First-principles data

PET-OMat-S (machine-learned potential) predicts that the (10-10) facet of LiC<sub>6</sub> in P6/mmm (7.5-Å-thick slab) has a γ<sub>surf</sub> of 3.79 J m⁻².

SevenNet-0 (machine-learned potential) predicts that the (11-20) surface of TaVN2 in P-6m2 (4.3 Å film) has a γ<sub>surf</sub> of 1.95 J m⁻².

SevenNet-0 (machine-learned potential) predicts that the (001) facet of MnP-type nickel monosilicide in Pnma (11.3-Å-thick slab) has a γ<sub>surf</sub> of 1.44 J m⁻².

LDA gives the (100) surface of SnSi4C3Ge2 in I-4m2 (6.9 Å film) (remark: doubtful: it includes the strain energy of another functional's geometry) a γ<sub>surf</sub> of 1.34 J m⁻².

GGA-PBE gives the (110) surface of zinc-blende AlAs in F-43m (10.1 Å film) a γ<sub>surf</sub> of 0.71 J m⁻².

GGA-PBE gives the (110) facet of Ti<sub>2</sub>ZnSn in Pmmm (11.8-Å-thick slab) (remark: doubtful: it includes the strain energy of another functional's geometry) a γ<sub>surf</sub> of 1.14 J m⁻².

GGA-PBE predicts that the (10-10) facet of ZnAl<sub>2</sub> in P-3m1 (14.5-Å-thick slab) has a γ<sub>surf</sub> of 0.94 J m⁻².

LDA predicts that the (11-20) facet of In<sub>2</sub>CTe in R3m (3.9-Å-thick slab) (remark: doubtful: it includes the strain energy of another functional's geometry) has a γ<sub>surf</sub> of 0.56 J m⁻².

MACE-MPA-0 (machine-learned potential) predicts that the (010) surface of NbW2Mo3 in Amm2 (4.5 Å film) has a γ<sub>surf</sub> of 2.73 J m⁻².

RPBE gives the (11-20) facet of TaSiC<sub>2</sub> in R3m (9.6-Å-thick slab) (remark: doubtful: it includes the strain energy of another functional's geometry) a γ<sub>surf</sub> of 1.62 J m⁻².

PET-OMat-S (machine-learned potential) gives the (100) facet of ordered HfGe<sub>0.5</sub>Si<sub>1.5</sub> in C2 (8.8-Å-thick slab) a γ<sub>surf</sub> of 1.55 J m⁻².

GGA-PBE gives the (11-20) facet of CoRhAl<sub>4</sub> in R-3m (8.1-Å-thick slab) a γ<sub>surf</sub> of 1.40 J m⁻².

MACE-MPA-0+D3(BJ) (machine-learned potential) gives the (100) surface of InGaSTe in Pmn21 (4.1 Å film) a γ<sub>surf</sub> of 0.24 J m⁻².

PET-OMAD-S+D3(BJ) (machine-learned potential) predicts that the (100) facet of In<sub>3</sub>P<sub>2</sub>Sb in I-4m2 (8.8-Å-thick slab) has a γ<sub>surf</sub> of 0.79 J m⁻².

r2SCAN+SOC predicts that the (11-20) facet of HfTaC<sub>2</sub> in R-3m (9.7-Å-thick slab) (remark: doubtful: it includes the strain energy of another functional's geometry) has a γ<sub>surf</sub> of 3.69 J m⁻².

GGA-PBE gives the (11-20) facet of MgBeO<sub>2</sub> in P3m1 (4.5-Å-thick slab) (remark: doubtful: it includes the strain energy of another functional's geometry) a γ<sub>surf</sub> of 0.80 J m⁻².

r²SCAN gives the (010) facet of ordered Hf<sub>0.25</sub>Zr<sub>0.75</sub>O<sub>2</sub> in Immm (10.4-Å-thick slab) a γ<sub>surf</sub> of 1.26 J m⁻².

GGA-PBE predicts that the (010) facet of WNb in Cmmm (4.6-Å-thick slab) has a γ<sub>surf</sub> of 2.65 J m⁻².

MACE-MPA-0 (machine-learned potential) gives the (010) surface of Nb2AsP in Imm2 (3.4 Å film) a γ<sub>surf</sub> of 1.83 J m⁻².

GGA-PBEsol predicts that the (11-20) facet of LiBC (lithium borocarbide) in P6<sub>3</sub>/mmc (8.2-Å-thick slab) (remark: doubtful: it includes the strain energy of another functional's geometry) has a γ<sub>surf</sub> of 3.20 J m⁻².

GGA-PBE gives the (11-20) surface of Pb3SSe2 in P-3m1 (4.3 Å film) a γ<sub>surf</sub> of 0.18 J m⁻².

LDA gives the (110) facet of fct PtFe (9.5-Å-thick slab) (remark: doubtful: it includes the strain energy of another functional's geometry) a γ<sub>surf</sub> of 2.74 J m⁻².

PET-OMat-S (machine-learned potential) predicts that the (110) surface of Ti2Cd in I4/mmm (6.1 Å film) has a γ<sub>surf</sub> of 1.53 J m⁻².

GGA-PBE predicts that the (111) facet of cubic barium fluoride in Fm-3m (14.5-Å-thick slab) has a γ<sub>surf</sub> of 0.27 J m⁻². Measurements on it find a surface energy of 0.28 J/m² ((111) face, cleavage).

SevenNet-l3i5 (machine-learned potential) predicts that the (10-10) facet of wurtzite zinc oxide in P6<sub>3</sub>mc (5.7-Å-thick slab) has a γ<sub>surf</sub> of 0.79 J m⁻².

rigid-ion Morse (force field) predicts that the (100) surface of ZrO2 in Pca21 (5.3 Å film) (remark: doubtful: the cells may differ in a second way, such as a distortion that only some of them made, so their differences needn't come from the stated change) has a γ<sub>surf</sub> of 2.15 J m⁻². Measurements on ZrO2 (monoclinic, P21/c) find a mean surface energy of 3.4 J/m² (surface enthalpy, anhydrous surface, averaged over facets, calorimetry on nanoparticles).

MS2 predicts that the (11-20) facet of SrGa<sub>2</sub>H<sub>2</sub> in P-3m1 (4.4-Å-thick slab) (remark: doubtful: it includes the strain energy of another functional's geometry) has a γ<sub>surf</sub> of 0.90 J m⁻².

r²SCAN gives the (010) surface of Ge4SSeTe2 in Cm (10.0 Å film) (remark: doubtful: it includes the strain energy of another functional's geometry) a γ<sub>surf</sub> of 0.22 J m⁻².

GGA-PBE predicts that the (110) facet of ZrPdSn in F-43m (11.2-Å-thick slab) (remark: doubtful: it includes the strain energy of another functional's geometry) has a γ<sub>surf</sub> of 1.65 J m⁻².

PET-OMat-S (machine-learned potential) gives the (11-20) facet of CdSnSb<sub>2</sub> in P3m1 (6.9-Å-thick slab) a γ<sub>surf</sub> of 0.28 J m⁻².

GGA-PBEsol predicts that the (11-20) surface of 2H-LiNbS2 in P63/mmc (5.0 Å film) has a γ<sub>surf</sub> of 1.57 J m⁻².

PET-MAD-S 1.6 (machine-learned potential) gives the (001) surface of Ti2NbN3 in I4/mmm (12.8 Å film) a γ<sub>surf</sub> of 1.35 J m⁻².